DFT results

Within hybrid DFT (HSE06), a vacancy on the W sublattice (V_{W}) in ordered W0.875Mo0.125Se2 (P-6m2) (site 1a at 0 0 0) is found to have a transition level above valence band (+1/0) of 0.01 eV, a transition level below conduction band (+1/0) of 1.47 eV, a transition level above valence band (0/-1) of 0.52 eV, a transition level below conduction band (0/-1) of 0.96 eV, a transition level above valence band (-1/-2) of 1.11 eV and a transition level below conduction band (-1/-2) of 0.38 eV.

A native O interstitial (O_{i}) in kyawthuite (bismuth antimonate) (C2/c) was studied in r2SCAN with HSE06 band edges, where its transition level above valence band (+4/+2) equals 0.21 eV, its transition level below conduction band (+4/+2) equals 4.08 eV, its transition level above valence band (+2/+1) equals 0.73 eV, its transition level below conduction band (+2/+1) equals 3.56 eV, its transition level above valence band (+1/0) equals 1.71 eV and its transition level below conduction band (+1/0) equals 2.58 eV.

N on O's site in zircon-type ScAsO4 (I41/amd) was studied in r2SCAN with HSE06 band edges (remark: further charges may be stable), where its transition level above valence band (+3/+2) equals 1.26 eV, its transition level below conduction band (+3/+2) equals 4.74 eV, its transition level above valence band (+2/+1) equals 1.52 eV, its transition level below conduction band (+2/+1) equals 4.48 eV, its transition level above valence band (+1/0) equals 1.71 eV and its transition level below conduction band (+1/0) equals 4.29 eV.

Within hybrid DFT (HSE06), a vacancy on the O sublattice (V_{O}) in K2Ca6Si4O15 (P2/c) (site 4g at 0.29 0.49 0.99) (remark: further charges may be stable) is found to have a transition level above valence band (+2/0) of 3.90 eV and a transition level below conduction band (+2/0) of 2.75 eV.

A pair made of substitutional C on the O site and Cu at an interstitial site (C_{O}–Cu_{i}) in quartz (silica) (P3221) was studied in PBE0 (remark: the host may rearrange around C_O–Cu_i(-3); C_O–Cu_i(-3) may not be converged), where its transition level above valence band (-1/-3) equals 7.87 eV.

A native Si interstitial (Si_{i}) in titanium orthosilicate (F-43m) was studied in hybrid DFT (HSE06) (remark: further charges may be stable), where its transition level above valence band (+2/+1) equals 2.13 eV, its transition level below conduction band (+2/+1) equals 3.73 eV, its transition level above valence band (+1/0) equals 4.73 eV and its transition level below conduction band (+1/0) equals 1.13 eV.

Within hybrid DFT (HSE06), substitutional Cl on the O site (Cl_{O}) in zinc pyroarsenate (C2/c) (site 8f at 0.05 0.35 0.44) is found to have a transition level above valence band (+1/-1) of 2.87 eV and a transition level below conduction band (+1/-1) of 1.33 eV.

Within r2SCAN with HSE06 band edges, a vacancy on the O sublattice (V_{O}) in Ba4Ta2O9 (P63/m) (site 6h at 0.47 0.05 0.25) (remark: From another starting structure this defect rearranged the whole cell, so a lower form exists, its energies are upper limits, and its levels may be wrong) is found to have a transition level above valence band (+2/+1) of 3.18 eV, a transition level below conduction band (+2/+1) of 2.41 eV, a transition level above valence band (+1/0) of 3.78 eV, a transition level below conduction band (+1/0) of 1.81 eV, a transition level above valence band (0/-1) of 5.18 eV and a transition level below conduction band (0/-1) of 0.41 eV.

Within hybrid DFT (HSE06), K on Ba's site in Ba2InTaO6 (Fm-3m) (remark: further charges may be stable) is found to have a transition level above valence band (+1/-1) of 0.41 eV and a transition level below conduction band (+1/-1) of 5.47 eV.

Within hybrid DFT (HSE06), interstitial Ge in δ-GeS2 (I41/acd) (remark: further charges may be stable) is found to have a transition level above valence band (+2/0) of 1.57 eV and a transition level below conduction band (+2/0) of 1.79 eV.

Within hybrid DFT (HSE06), a vacancy on the Sn sublattice (V_{Sn}) in ilmenite-type calcium stannate is found to have a transition level above valence band (-3/-4) of 3.25 eV and a transition level below conduction band (-3/-4) of 1.55 eV.

Within hybrid DFT (HSE06), substitutional Al on the Mg site (Al_{Mg}) in ordered MgSiAs0.5P1.5 (C2) is found to have a transition level above valence band (+1/0) of 1.89 eV and a transition level below conduction band (+1/0) of 0.04 eV.

Within hybrid DFT (HSE06), Hg on Te's site in MgHg3Te4 (P-43m) is found to have a transition level above valence band (+2/+1) of 0.75 eV, a transition level below conduction band (+2/+1) of 0.01 eV, a transition level above valence band (+1/0) of 0.77 eV and a transition level below conduction band (+1/0) of 0.00 eV.

Substitutional Sn on the Te site (Sn_{Te}) in tellurium dioxide (Fdd2) was studied in hybrid DFT (HSE06) (remark: further charges may be stable), where its transition level above valence band (0/-2) equals 2.47 eV and its transition level below conduction band (0/-2) equals 1.93 eV.

Within hybrid DFT (HSE06), substitutional Al on the Zn site (Al_{Zn}) in ordered Mg0.75Zn0.25O (Cmmm) is found to have a transition level above valence band (+1/0) of 5.26 eV and a transition level below conduction band (+1/0) of 0.03 eV.

A vacancy on the P sublattice (V_{P}) in CuPt-ordered GaAs0.5P0.5 (R3m) was studied in DD-RSH-CAM (remark: further charges may be stable), where its transition level above valence band (+1/0) equals 0.74 eV, its transition level below conduction band (+1/0) equals 1.18 eV, its transition level above valence band (0/-1) equals 0.87 eV, its transition level below conduction band (0/-1) equals 1.05 eV, its transition level above valence band (-1/-3) equals 1.31 eV and its transition level below conduction band (-1/-3) equals 0.61 eV.